Within r2SCAN meta-GGA, the ZrOs2–AlN (10-10) interface is found to have a γ_int of 2.04 J m-2.